DFT results

| compound | symmetry | system | theory | remark | result |
|---|---|---|---|---|---|
| Cu5 Ni4 Sn3 | P3m1 | under biaxial strain of +1% in the (11-20) plane | DFT-PBEsol | - | average DOS within approximately ±0.4 eV of the Fermi level 0.473 states/eV per atom; energy relative to the unstrained structure 1.889 meV per atom; average of the two in-plane principal stresses (tension taken as positive) 2.273 GPa |
| Co1 Ge4 Ir2 | C2/m | - | optPBE-vdW | doubtful: it includes the strain energy of another functional's geometry | formation enthalpy -0.18 eV/atom |